First-principles data

crystal  symmetry  case  lab value  theory  result
Pt4SeS3  P-4m2  -  -  G0W0@HSE06  lowest direct QP gap from one-shot GW starting from HSE06 1.70 eV; Eg^dir − Eg (HSE06+G0W0) 0.00 eV
Cr2Mn3Ga  P4/mmm  -  -  OFR2  net spin moment 0.0 μB/atom
half-Heusler NaCdAs  -  -  -  r²SCAN  mass per unit volume 4.97 g/cm³; energy relative to competing phases 28 meV/atom; cohesive energy per atom 2.15 eV/atom
Ca2CoGa4Ge2  I4/mmm  -  -  r²SCAN  mass per unit volume 5.49 g/cm³; energy relative to competing phases 36 meV/atom; cohesive energy per atom 3.56 eV/atom; electronic density of states at the Fermi level N(EF) 0.23 per eV per atom
Ti3Pd2  P4/mmm  (001)-oriented surface  -  r²SCAN  surface formation energy 1.9 J/m2
Hg3Bi4Sb2  C2/m  (110)-oriented surface  -  r2SCAN+rVV10  vacuum work function 4.1 eV
LiCaI3  R-3  -  -  r2SCAN+rVV10  mean atomic volume 35 Å3/atom
Rb7O3F  Cmcm  -  -  r²SCAN  enthalpy of formation -1.4 eV/atom
BaPd5Si2  Immm  (001) surface  -  r²SCAN  vacuum work function 2.6 eV
LiBaN  P4_2/mmc  -  -  HSE  calculated Eg 0.3 eV
Mg2SbN3  C2/m  -  -  r²SCAN  shear elastic modulus 137 GPa; Young modulus 323 GPa
FeVTe3  P2_1/m  -  -  r2SCAN+rVV10  shear elastic modulus 18 GPa; Young modulus 44 GPa
TiPN3  C2/c  -  -  r²SCAN  net spin moment 0.0 μB/atom
MnNi4  I4/m  -  Ni0.8Mn0.2 (alloy): ordered moment 0.98 μB (for Mn, 96 K, in 20 kOe field, neutron diffuse scattering), saturation moment per atom 0.43 μB (96 K, at elevated temperature, not extrapolated to 0 K, magnetization)  r²SCAN  largest atomic magnetic moment 3.56 μ_B; saturation magnetisation μ_0M_s 1.36 T; abs(P(EF)) 58 %; energy change from FM to the most stable non-FM ordering 57 meV per magnetic atom
CsLiBr2  P4/nmm  -  -  r2SCAN+rVV10  net spin moment 0.0 μB/atom
Cu5O2(PO4)2  P-1  -  -  r2SCAN+U  calculated smallest direct gap 1.85 eV